DFT results

crystal, system, method, net magnetic moment μ [Bohr magnetons per atom], expt.
tetrataenite (FeNi), Cmmm symmetry prior to relaxation, DFT-PBEsol, 1.59, "Fe0.5Ni0.5 (alloy, Fm-3m): saturation moment per atom 1.56 μB (single crystal, 300 K, disordered, volume magnetization)"